Simulation summary

At the r²SCAN+rVV10 level, a surface Cu atom (bonded to 9 Cu, and to Al of the adsorbate; 0.1 Å above the adsorbate-free surface's top heavy atom) beside the adsorbed product of the step AlMe2(OiPr) → AlMe(OiPr)* + Me* on adsorbate-free Cu(111) (at a coverage of 1.14/nm²) (remark: the product may have lower forms) shows a shortest Cu–Cu bond length of 2.48 Å, a longest Cu–Cu bond of 2.56 Å and an interatomic distance of the Cu-Al bond (substrate to adsorbate) of 2.92 Å.